Calculated properties

HfRhCuZn intermetallic (space group F-43m), Ti-for-Hf substitution, 1 in every 8 substituted by GGA-PBEsol -> substitution energy 0.09 eV
hafnium titanium telluride HfTiTe$_{4}$ (space group P2/m), In-for-Hf substitution, 1 in every 4 substituted by HSE06+D3(BJ) -> substitution energy 2.81 eV
wolframite-type magnesium molybdate, Pd-for-Mg substitution, 1 in every 4 substituted by LAK (remark: doubtful: it includes the strain energy of another functional's geometry) -> substitution energy 5.78 eV
Ba$_{5}$Bi$_{2}$OSe (space group P4/mmm), Sb-for-Se substitution, 1 in every 4 substituted by HSE06 hybrid DFT (remark: doubtful: it includes the strain energy of another functional's geometry) -> substitution energy 2.65 eV